DFT results

H2O2-mediated oxidation of the SiGe model compound Si(GeH3)(OH)2–H at the Si–H bond in water, with 3 extra water molecules treated explicitly, 1 mol L⁻¹ etchant, oxidation via a multistep mechanism / r2SCAN-D4/SMD//B3LYP-D4 (remark: this method missed its lab check; the change with temperature is unreliable) / log₁₀(k_TST/s⁻¹) per bond (80 °C, [etchant] = 1 M): 1.9
aqueous cleavage of the Ge-S bond of Ge(OH)3-SGeH3 (a cluster model of sulfur-passivated germanium) by HF, 3 additional explicit water molecules, 1 M etchant, associative mechanism / PBE0-D3(BJ)/SMD//B3LYP-D4 (remark: this method missed its lab check; the change with temperature is unreliable; a lower path may exist) / log₁₀(k_TST/s⁻¹) per bond (80 °C, [etchant] = 1 M): 0.0
the aqueous cleavage of the Si-O bond of Si(OH)3-OSi(OH)3 (a cluster model of SiO2) by HF2⁻, 1 further explicit water, etchant at 1 mol/L, associative path / LC-ωPBE-D3(BJ)/SMD//B3LYP-D4 (remark: this method missed its lab check; the change with temperature is unreliable; with so few waters the separated reactants lie too high, so the etchant seems too reactive) / log₁₀(k_TST/s⁻¹) per bond (80 °C, [etchant] = 1 M): 5.8
the aqueous cleavage of the Si-H bond of Si(SiH3)(PH2)(OH)-H (a cluster model of silicon with phosphorus) by HF2⁻, 3 further explicit waters, etchant at 1 mol/L, associative path / PBE0-D3(BJ)/SMD//B3LYP-D4 (remark: this method missed its lab check; the change with temperature is unreliable) / log₁₀(k_TST/s⁻¹) per bond (80 °C, [etchant] = 1 M): 3.0
cleavage of the Ge–O bond by aqueous HF2⁻ in the Ge(OH)2F-OGe(OH)3 cluster model of GeO2, 3 additional explicit water molecules, 1 M etchant, associative mechanism / r2SCAN-D4/SMD//B3LYP-D4 (remark: this method missed its lab check; the change with temperature is unreliable) / log₁₀(k_TST/s⁻¹) per bond (80 °C, [etchant] = 1 M): 8.5
the aqueous cleavage of the Si-O bond of Si(OSiH3)2(OCH3)-OSiH3 (a cluster model of SiO2) by F⁻, 3 further explicit waters, etchant at 1 mol/L, associative path / PBE0-D3(BJ)/SMD//B3LYP-D4 (remark: this method missed its lab check; the change with temperature is unreliable) / log₁₀(k_TST/s⁻¹) per bond (80 °C, [etchant] = 1 M): -2.0
Ge(SiH3)2F-H + CH3CO3H reaction in water (Ge-H bond oxidation, SiGe cluster model), with 3 extra water molecules treated explicitly, 1 mol L⁻¹ etchant, oxidation via a multistep mechanism / r2SCAN-D4/SMD//B3LYP-D4 (remark: this method missed its lab check; the change with temperature is unreliable; B3LYP-D4 and ωB97M-V disagree, so the saddle may be misplaced; ωB97M-V's barriers for Ge and SiGe are far above those from measured etch rates) / log₁₀(k_TST/s⁻¹) per bond (80 °C, [etchant] = 1 M): 2.5
the aqueous cleavage of the Si-F bond of Si(OSiH3)3-F (a cluster model of fluorinated SiO2) by OH⁻, 3 further explicit waters, etchant at 1 mol/L, associative path / PBE0-D3(BJ)/SMD//B3LYP-D4 (remark: this method missed its lab check; the change with temperature is unreliable; rough, as its top isn't a saddle) / log₁₀(k_TST/s⁻¹) per bond (80 °C, [etchant] = 1 M): 4.1
the aqueous cleavage of the Si-N bond of Si(OH)3-NHSiH3 (a cluster model of silicon nitride) by water (helped by H2SO4), 3 further explicit waters, etchant at 1 mol/L, its parts already together, associative path / LC-ωPBE-D3(BJ)/SMD//B3LYP-D4 (remark: this method missed its lab check; the change with temperature is unreliable; ωB97M-V's Si-N barriers are far below those from measured etch rates) / log₁₀(k_TST/s⁻¹) per bond (80 °C, [preassociated etchant] = 1 M): 7.0 / log₁₀(k_TST/s⁻¹) per bond (160 °C, [preassociated etchant] = 1 M): 6.1
InCl2(H2O)–SbH2 + H2O (aqueous In–Sb cleavage, InSb cluster model), hydrolysis in pure water, 3 additional explicit water molecules / ωB97M-V/C-PCM//B3LYP-D4 (remark: this method missed its lab check; the change with temperature is unreliable; the metal has fewer neighbors than in many solids, so may react far more easily than its film; the metal may hold too few waters; ωB97M-V's barriers on metals are below measured ones) / log₁₀(k_TST/s⁻¹) per bond (pure H₂O, 80 °C): -8.5 / log₁₀(k_TST/s⁻¹) per bond (pure H₂O, 160 °C): -6.1
aqueous cleavage of the Si-O bond of Si(CH3)2(OSi(CH3)3)-OSi(CH3)3 by acid hydrolysis with H3O⁺, explicit solvation by 3 extra waters, 1 molar etchant, direct channel, not via an adduct / LC-ωPBE-D3(BJ)/SMD//B3LYP-D4 (remark: this method missed its lab check; the change with temperature is unreliable; the vibrations don't confirm a saddle; probably too high, as the hydronium must stay beside the bond) / log₁₀(k_TST/s⁻¹) per bond (80 °C, [etchant] = 1 M): -2.2 / log₁₀(k_TST/s⁻¹) per bond (160 °C, [etchant] = 1 M): -1.2
aqueous reaction Zn(OH)(H2O)2-OZn(OH)(H2O)2 + HBr (Zn-O scission, cluster model of In, Ga, Zn or Sn oxide, e.g. IGZO, ITO), explicit solvation by 3 extra waters, 1 molar etchant in preassociated form, bond from metal to entering group formed first / PBE0-D3(BJ)/SMD//B3LYP-D4 (remark: this method missed its lab check; the change with temperature is unreliable; the metal has fewer neighbors than in many solids, so may react far more easily than its film; the metal may hold too few waters; ωB97M-V's barriers on metals are below measured ones; forms with a further bridge, which can be much lower, were left out) / log₁₀(k_TST/s⁻¹) per bond (80 °C, [preassociated etchant] = 1 M): 7.0
B(OH)2–OB(OH)2 + H2O (aqueous B–O cleavage, B2O3 cluster model), pure water, 3 explicit water molecules added, via the associative pathway / DLPNO-CCSD(T)/CBS//B3LYP-D4 plus ωB97M-V/SMD solvation (remark: this method missed its lab check; the change with temperature is unreliable) / log₁₀(k_TST/s⁻¹) per bond (pure H₂O, 80 °C): 3.3 / log₁₀(k_TST/s⁻¹) per bond (pure H₂O, 160 °C): 3.5
the aqueous cleavage of the Si-O bond of Si(OH)2F-OSi(OH)3 (a cluster model of SiO2) by HCl, 3 further explicit waters, etchant at 1 mol/L, its parts already together, associative path / PBE0-D3(BJ)/SMD//B3LYP-D4 (remark: this method missed its lab check; the change with temperature is unreliable) / log₁₀(k_TST/s⁻¹) per bond (80 °C, [preassociated etchant] = 1 M): -1.2
the aqueous cleavage of the Si-O bond of Si(OH)2-O in the ring Si(OH)2O(SiH2O)4 (a cluster model of SiO2) by acid hydrolysis with H3O⁺, 3 further explicit waters, etchant at 1 mol/L, associative path / ωB97M-V/C-PCM//B3LYP-D4 (remark: this method missed its lab check; the change with temperature is unreliable; probably too high, as the hydronium must stay beside the bond) / log₁₀(k_TST/s⁻¹) per bond (80 °C, [etchant] = 1 M): -2.9 / log₁₀(k_TST/s⁻¹) per bond (160 °C, [etchant] = 1 M): -2.0
the aqueous cleavage of the B-O bond of [B(OH)F2-OSiH3]⁻ (a cluster model of borosilicate glass) by acid hydrolysis with H3O⁺, 3 further explicit waters, etchant at 1 mol/L, dissociative path / PBE0-D3(BJ)/SMD//B3LYP-D4 (remark: this method missed its lab check; the change with temperature is unreliable; rough, as its top isn't a saddle) / log₁₀(k_TST/s⁻¹) per bond (80 °C, [etchant] = 1 M): 3.6 / log₁₀(k_TST/s⁻¹) per bond (160 °C, [etchant] = 1 M): 3.7
the aqueous cleavage of the Hf-O bond of Hf(OH)3-OHf(OH)3 (a cluster model of HfO2) by HF2⁻, 2 further explicit waters, etchant at 1 mol/L, a path on which the metal first binds the new group / LC-ωPBE-D3(BJ)/SMD//B3LYP-D4 (remark: this method missed its lab check; the change with temperature is unreliable; the metal has fewer neighbors than in many solids, so may react far more easily than its film; the metal may hold too few waters; ωB97M-V's barriers on metals are below measured ones; forms with a further bridge, which can be much lower, were left out) / log₁₀(k_TST/s⁻¹) per bond (80 °C, [etchant] = 1 M): 3.2
the aqueous cleavage of the Si-Si bond of Si(OH)3-SiH3 (a cluster model of silicon) by HO2⁻ (keeping its O-O bond), 3 further explicit waters, etchant at 1 mol/L, associative path / LC-ωPBE-D3(BJ)/SMD//B3LYP-D4 (remark: this method missed its lab check; the change with temperature is unreliable) / log₁₀(k_TST/s⁻¹) per bond (80 °C, [etchant] = 1 M): 3.6
aqueous-phase attack of the H2PO4⁻ ion that cleaves the Si–N bond of Si(OH)3-NH2 (a cluster representing silicon nitride), 3 additional explicit water molecules, 1 M etchant, associative mechanism / ωB97M-V/C-PCM//B3LYP-D4 (remark: this method missed its lab check; the change with temperature is unreliable; ωB97M-V's Si-N barriers are far below those from measured etch rates) / log₁₀(k_TST/s⁻¹) per bond (80 °C, [etchant] = 1 M): 7.5 / log₁₀(k_TST/s⁻¹) per bond (160 °C, [etchant] = 1 M): 6.6
aqueous-phase Si–O bond scission by H3PO4 + H3O⁺ in the SiO2 model cluster Si(OSiH3)2F-OSiH3, associative reaction path, 1 M etchant as a preformed complex, 3 added explicit waters / LC-ωPBE-D3(BJ)/SMD//B3LYP-D4 (remark: this method missed its lab check; the change with temperature is unreliable) / log₁₀(k_TST/s⁻¹) per bond (80 °C, [preassociated etchant] = 1 M): 2.7 / log₁₀(k_TST/s⁻¹) per bond (160 °C, [preassociated etchant] = 1 M): 2.6
the aqueous cleavage of the Si-O bond of Si(OH)3-OH by HF, 2 further explicit waters, etchant at 1 mol/L, associative path / ωB97M-V/C-PCM//B3LYP-D4 (remark: this method missed its lab check; the change with temperature is unreliable) / log₁₀(k_TST/s⁻¹) per bond (80 °C, [etchant] = 1 M): -0.1
aqueous-phase attack of the H2PO4⁻ ion that cleaves the Si–N bond of Si(NH2)3-N(SiH3)2 (a cluster representing silicon nitride), 3 additional explicit water molecules, 1 M etchant, associative mechanism / LC-ωPBE-D3(BJ)/SMD//B3LYP-D4 (remark: this method missed its lab check; the change with temperature is unreliable; probably overstates the barrier, as another protonated group would leave first; ωB97M-V's Si-N barriers are far below those from measured etch rates) / log₁₀(k_TST/s⁻¹) per bond (80 °C, [etchant] = 1 M): 5.1 / log₁₀(k_TST/s⁻¹) per bond (160 °C, [etchant] = 1 M): 5.6
attack of H3PO4 in water that splits the In–O bond of the anionic indium silicate model cluster [In(OH)3–OSi(OH)3]⁻, 3 additional explicit H₂O, etchant at 1 mol L⁻¹, path starting with binding of the new group at the metal center / PBE0-D3(BJ)/SMD//B3LYP-D4 (remark: this method missed its lab check; the change with temperature is unreliable; the metal has fewer neighbors than in many solids, so may react far more easily than its film; the metal may hold too few waters; ωB97M-V's barriers on metals are below measured ones; forms with a further bridge, which can be much lower, were left out) / log₁₀(k_TST/s⁻¹) per bond (80 °C, [etchant] = 1 M): 7.7 / log₁₀(k_TST/s⁻¹) per bond (160 °C, [etchant] = 1 M): 8.6
Si–O bond-breaking reaction of the SiO2 model cluster Si(OSiH3)2(OH)-OSiH3 with HF and AcOH in water, associative reaction path, 1 M etchant as a preformed complex, 3 added explicit waters / ωB97M-V/C-PCM//B3LYP-D4 (remark: this method missed its lab check; the change with temperature is unreliable) / log₁₀(k_TST/s⁻¹) per bond (80 °C, [preassociated etchant] = 1 M): 2.2
Zr(OH)2F–OZr(OH)3 + H2O (aqueous Zr–O cleavage, ZrO2 cluster model), hydrolysis in pure water, 3 additional explicit water molecules / ωB97M-V/C-PCM//B3LYP-D4 (remark: this method missed its lab check; the change with temperature is unreliable; the metal has fewer neighbors than in many solids, so may react far more easily than its film; the metal may hold too few waters; ωB97M-V's barriers on metals are below measured ones; forms with a further bridge, which can be much lower, were left out) / log₁₀(k_TST/s⁻¹) per bond (pure H₂O, 80 °C): 2.1 / log₁₀(k_TST/s⁻¹) per bond (pure H₂O, 160 °C): 3.9
cleavage of the Si–O bond by aqueous HF2⁻ in the Si(OSiH3)2(OH)-OH cluster model of SiO2, 3 additional explicit water molecules, 1 M etchant, associative mechanism / r2SCAN-D4/SMD//B3LYP-D4 (remark: this method missed its lab check; the change with temperature is unreliable) / log₁₀(k_TST/s⁻¹) per bond (80 °C, [etchant] = 1 M): 4.5
the aqueous cleavage of the Zn-O bond of Zn(OH)(H2O)2-OSn(OH)3 (a cluster model of an oxide of In, Ga, Zn or Sn, such as IGZO or ITO) by H2O2 (keeping its O-O bond), 3 further explicit waters, etchant at 1 mol/L, a path on which the metal first binds the new group / ωB97M-V/C-PCM//B3LYP-D4 (remark: this method missed its lab check; the change with temperature is unreliable; the metal has fewer neighbors than in many solids, so may react far more easily than its film; the metal may hold too few waters; ωB97M-V's barriers on metals are below measured ones; forms with a further bridge, which can be much lower, were left out) / log₁₀(k_TST/s⁻¹) per bond (80 °C, [etchant] = 1 M): 8.5
Si-F bond cleavage in Si(SiH3)3-F (cluster model of halogen-etched Si) by aqueous OH⁻, 3 additional explicit water molecules, 1 M etchant, associative mechanism / r2SCAN-D4/SMD//B3LYP-D4 (remark: this method missed its lab check; the change with temperature is unreliable; rough, as its top isn't a saddle) / log₁₀(k_TST/s⁻¹) per bond (80 °C, [etchant] = 1 M): 8.2
the aqueous cleavage of the Ge-N bond of Ge(OH)3-NH2 (a cluster model of the oxidised surface of a nitride of Ge) by F⁻, 3 further explicit waters, etchant at 1 mol/L, associative path / LC-ωPBE-D3(BJ)/SMD//B3LYP-D4 (remark: this method missed its lab check; the change with temperature is unreliable) / log₁₀(k_TST/s⁻¹) per bond (80 °C, [etchant] = 1 M): 4.4
reaction Si(GeH3)(SiH3)2-H + F⁻ (Si-H cleavage, aqueous, SiGe cluster model), 3 additional explicit water molecules, 1 M etchant, associative mechanism / r2SCAN-D4/SMD//B3LYP-D4 (remark: this method missed its lab check; the change with temperature is unreliable) / log₁₀(k_TST/s⁻¹) per bond (80 °C, [etchant] = 1 M): -5.7
the aqueous cleavage of the Ga-O bond of Ga(OH)2(H2O)-OZn(OH)(H2O)2 (a cluster model of an oxide of In, Ga, Zn or Sn, such as IGZO or ITO) by H3PO4, 3 further explicit waters, etchant at 1 mol/L, a path on which the metal first binds the new group / LC-ωPBE-D3(BJ)/SMD//B3LYP-D4 (remark: this method missed its lab check; the change with temperature is unreliable; the metal has fewer neighbors than in many solids, so may react far more easily than its film; the metal may hold too few waters; ωB97M-V's barriers on metals are below measured ones; forms with a further bridge, which can be much lower, were left out) / log₁₀(k_TST/s⁻¹) per bond (80 °C, [etchant] = 1 M): 5.6 / log₁₀(k_TST/s⁻¹) per bond (160 °C, [etchant] = 1 M): 6.9
the aqueous cleavage of the Si-O bond of Si(OH)3-OCH3 (a cluster model of deposited SiO2) by HF2⁻, 3 further explicit waters, etchant at 1 mol/L, associative path / DLPNO-CCSD(T)/CBS//B3LYP-D4 plus ωB97M-V/SMD solvation (remark: this method missed its lab check; the change with temperature is unreliable) / log₁₀(k_TST/s⁻¹) per bond (80 °C, [etchant] = 1 M): 2.0